{"formula": "Ga3Al2N2Sb3", "sg": "Cm", "case": "(010) surface, 3.8 Å film", "xc": "DFT-PBEsol", "surface formation energy [J/m²]": 0.2}
{"formula": "Rb2PdH2", "sg": "I4/mmm", "case": "(001) surface, 12.7 Å film", "xc": "hybrid DFT (HSE06)", "remark": "doubtful: it includes the strain energy of another functional's geometry", "surface formation energy [J/m²]": 0.1}
{"formula": "FrCdP", "sg": "P4/nmm", "case": "(100)-oriented surface, 6.7 Å thick film", "xc": "DFT (r2SCAN)", "surface formation energy [J/m²]": 0.4}
{"formula": "MnFe3", "sg": "P4/mmm", "case": "(110)-oriented surface, 7.8 Å thick film", "xc": "MEAM (force field)", "surface formation energy [J/m²]": 2.1}
{"formula": "MnCu3Al6", "sg": "P3m1", "case": "(11-20)-oriented surface, 6.1 Å thick film", "xc": "hybrid DFT (HSE06)", "remark": "doubtful: it includes the strain energy of another functional's geometry", "surface formation energy [J/m²]": 1.1}
{"formula": "ordered Mg0.4Cd0.6S", "sg": "R-3m", "case": "(11-20)-oriented surface, 3.8 Å thick film", "xc": "r²SCAN+D4", "surface formation energy [J/m²]": 0.7}
{"formula": "Ni2Sn3", "sg": "R-3c", "case": "(0001)-oriented surface, 10.9 Å thick film", "xc": "DFT (LDA)", "surface formation energy [J/m²]": 1.6}
{"formula": "In5Cl3I2", "sg": "C2/m", "case": "(010) surface, 7.2 Å film", "xc": "hybrid DFT (HSE06)", "remark": "doubtful: the cell's symmetry or starting geometry may have kept it from a lower structure", "surface formation energy [J/m²]": 0.1}
{"formula": "La3ScZn4", "sg": "P4/mmm", "case": "(110)-oriented surface, 4.9 Å thick film", "xc": "HSE03", "remark": "doubtful: it includes the strain energy of another functional's geometry", "surface formation energy [J/m²]": 0.9}
{"formula": "Pd6ZnSi", "sg": "I4/mmm", "case": "(100)-oriented surface, 4.0 Å thick film", "xc": "HSE03", "remark": "doubtful: it includes the strain energy of another functional's geometry", "surface formation energy [J/m²]": 1.2}
{"formula": "InBiO2", "sg": "P6_3/mmc", "case": "(10-10)-oriented surface, 11.6 Å thick film", "xc": "DFT (r2SCAN)", "remark": "doubtful", "surface formation energy [J/m²]": 0.7}
{"formula": "Y2Al", "sg": "Pnma", "case": "(001)-oriented surface, 18.7 Å thick film", "xc": "PET-OMat-S (machine-learned potential)", "surface formation energy [J/m²]": 1.1}